A neutral Hf vacancy in Hf2Bi (space group C2/m) (Hf-rich) was studied in DFT-r2SCAN, where its formation energy E_f equals 1.66 eV. Within r2SCAN+rVV10, a neutral Te vacancy (V_Te) in Bi2Mg8Te5 (space group I-4m2) (Te-rich) is found to have a formation energy E_f of 3.88 eV. A neutral Cd vacancy (V_Cd) in kotoite-type cadmium orthoborate (Cd-rich) was studied in DFT-r2SCAN, where its formation energy E_f equals 4.69 eV. Within DFT-r2SCAN, a neutral Nd vacancy in NdOsGeSi2 (space group I4mm) (Nd-rich) is found to have a formation energy E_f of 4.88 eV. Within r2SCAN+U, a neutral O vacancy (V_O) in LiNiO2 (lithium nickel oxide) (space group C2/m) (O-rich) is found to have a formation energy E_f of 2.30 eV. Within DFT-r2SCAN, a neutral Tl vacancy in TlAgCd2Se4 (space group I-4) (Tl-rich) is found to have a formation energy E_f of 3.29 eV. Within DFT-r2SCAN, a neutral N vacancy in Ra3GaN3 (space group Pnma) (N-rich) is found to have a formation energy E_f of 0.45 eV. A neutral Ba vacancy (V_Ba) in BaIrGe3 (space group P4/nmm) (Ba-rich) was studied in DFT-r2SCAN, where its formation energy E_f equals 3.56 eV. A neutral Zn vacancy in Zn24S23 (space group Pm) (Zn-rich) was studied in DFT (LDA), where its formation energy E_f equals 0.65 eV. Within DFT-r2SCAN, a neutral Se vacancy (V_Se) in Cu3HfSe4 (space group P-43m) (Se-rich) is found to have a formation energy E_f of 2.07 eV. A neutral N vacancy (V_N) in CuZn7Ge8N16 (space group P1) (N-rich) was studied in DFT-r2SCAN, where its formation energy E_f equals 1.25 eV. Within DFT-r2SCAN, a neutral Se vacancy (V_Se) in LiSr2BiSe (space group P6_3/mmc) (Se-rich) is found to have a formation energy E_f of 5.06 eV.